Simulation summary

compound, space group, case, method, remark, result
IrCuSb, P63/mmc, -, r2SCAN+rVV10, -, magnetic moment per atom 0.0 μB per atom
BiSb3O6, P21, "gap: HSE06, wavelength: 193, period: 100, width: 30, height: 150", an index that was given by hand, with an index that was given by hand, wire grid polarizer contrast ratio at 193 nm 49.9 dB; TM transmittance of the wire-grid polarizer at 193 nm 27 %; n_film(193 nm) 2.24; film extinction coefficient at 193 nm 1.19
CoPt3, Pm-3m, "double counting: fixed, bands: r2scan, kelvin: 600", "r2SCAN+DMFT at 600 K with a fixed double counting, paramagnetic, with an assumed rate for phonons", with mostly assumed scattering, ρ(T = 600 K) calculated within DMFT 28 μΩ·cm
Ba4YBi2TaO12, P2/m, -, DFT-HSE06, -, theoretical direct band gap 2.19 eV
Cs2CuO2, Immm, -, r2SCAN+U, -, compression modulus 26 GPa
Nb4C3Cl2, P-3m1, -, r2SCAN+rVV10, -, heat of formation -1.0 eV atom⁻¹
NbV2, Fd-3m, -, DFT-r2SCAN, -, ρ_calc 7.14 g cm⁻³; E_compound − E_competing phases 14 meV atom⁻¹; cohesive energy 5.28 eV atom⁻¹; DOS at the Fermi level 1.73 per eV per atom
Ge2SiI6, R-3, -, r2SCAN+rVV10, -, compression modulus 18 GPa
AgGaSnSiP4, I-4, (102) surface, DFT-r2SCAN, -, specific surface energy 0.8 J m⁻²
Os2TaAl, Fm-3m, -, DFT-r2SCAN, -, volume per atom 15 Å^3/atom
AcZrNbO6, P-31c, -, PBE0, -, ε(0) 24
Cd4SnGe2SiAs8, P-4, -, r2SCAN+rVV10, -, magnetic moment per atom 0.0 μB per atom
Y2IrAlH12(01-15) surface, R3m, -, DFT-r2SCAN, may be polar, specific surface energy 0.7 J m⁻²
Hf2Co2SnTe(101) surface, P-4m2, no spin, r2SCAN+rVV10, may be polar, specific surface energy 2.0 J m⁻²
Ra4Ba4PtHf7O24, P-3m1, -, r2SCAN+rVV10, -, compression modulus 151 GPa
gallium(III) nitride, R3m, -, DFT-HSE06, -, "lattice thermal conductivity (LTC) along the highest-LTC direction, HSE06-BTE, 300 K 194.04 W/mK; HSE06 isotope effect P = κ_pure/κ_nat − 1 on the lattice thermal conductivity at room temperature 37.0 %"